Computed values

PBEsol+DMFT predicts that Co<sub>2</sub>Se<sub>3</sub> in R-3c has a calculated band gap of 0.00 eV.
r²SCAN+rVV10+SOC gives BaPtSn<sub>3</sub> in I4mm a density of states within about 0.4 eV of the Fermi level of 0.309 states/eV per atom.